Computed values

orthorhombic Ca₂AlSi (space group Amm2), (010) slab, 11.1 Å thick film
functional: r²SCAN
remark: doubtful: the smearing may have much effect on the result
WF: 3.38 eV

tetragonal Hf₂Ni₂Sn (space group P4₂/mnm), (100) slab, 10.5 Å thick film
functional: r²SCAN+rVV10
WF: 3.89 eV

cubic LaPt (space group Fm3̄m), (110) slab, 8.4 Å thick film
functional: sX-LDA
WF: 3.47 eV

monoclinic Hf₂Zr₂VSe₁₀ (space group C2/m), 2D form, layer number N = 1
functional: SOGGA
WF: 5.48 eV

Mn₂AlSi, (100)-oriented film, about 8 Å thick, orientation given in the ordered crystal's axes, with gallium in place of the outermost aluminum
functional: HSE
remark: doubtful
WF: 4.38 eV

hexagonal LaCoZn (space group P6̄2m), (101̄0) slab, 12.1 Å thick film
functional: HSE
WF: 2.79 eV

Ti₇Nb₃, (100)-oriented film, about 13 Å thick, orientation given in the ordered crystal's axes, with manganese in place of the outermost titanium
functional: GGA-PBEsol
WF: 3.81 eV

Ca2Au6Sb, (10-10) film, about 11 Å thick (on the ordered crystal's own axes), with Cu for the outermost Au
functional: HSE12s
WF: 3.39 eV

orthorhombic CrCo (space group Pmma), (001) slab, 8.6 Å thick film
functional: GGA-PBEsol
WF: 4.37 eV

cubic ScMnRh₂ (space group Fm3̄m), (110) slab, 6.5 Å thick film
functional: GGA-PBEsol
WF: 4.35 eV

ZrIn₃, (100)-oriented film, slab thickness of about 11 Å
functional: r²SCAN
WF: 4.24 eV

Rb2TcBr2I4 (space group C2/m), (001) surface, 6.3 Å film
functional: r²SCAN+SOC
remark: doubtful: a label or description may not fit the structure that was computed
WF: 5.29 eV

tetragonal Zr₃Te (space group P4/mmm), (110) slab, 5.2 Å thick film
functional: r²SCAN
WF: 3.69 eV

tetragonal Sc₃SiN (space group P4/mbm), (100) slab, 9.1 Å thick film
functional: BEEF-vdW
WF: 2.78 eV

Pd2Te2SeS (space group P21), (100) surface, 12.2 Å film
functional: LDA
WF: 4.99 eV

rhombohedral Hf₂S₃ (space group R3̄), (112̄0) slab, 12.1 Å thick film
functional: GGA-PBEsol
WF: 4.51 eV

tetragonal Pt₄Si (space group P4/nmm), (100) slab, 5.9 Å thick film
functional: r²SCAN
WF: 5.35 eV

orthorhombic Sc₆PtCu₅ (space group Cmmm), (010) slab, 13.6 Å thick film
functional: r²SCAN
WF: 3.54 eV

NbBSe (space group R-3m), sheet, 1 layer
functional: MS-PBEl
remark: doubtful
WF: 4.86 eV

monoclinic BaVAs₂O₈ (space group C2/m), (100) slab, 4.1 Å thick film
functional: vdW-DF2
remark: doubtful
WF: 6.91 eV

tetragonal Ti₅PdSb₂ (space group I4/mcm), (101) slab, 11.5 Å thick film
functional: GGA-PBEsol
WF: 3.96 eV

hexagonal SrPtZn (space group P6̄m2), (112̄0) slab, 8.6 Å thick film
functional: HSE12s+SOC
WF: 3.07 eV

orthorhombic Pd₄Au₃ (space group Immm), (001) slab, 9.9 Å thick film
functional: GGA-PBEsol
WF: 4.87 eV

BaRh₂In, (101̄0)-oriented film, slab thickness of about 12 Å, surface indexed in the ordered cell
functional: GGA-PBEsol
WF: 3.16 eV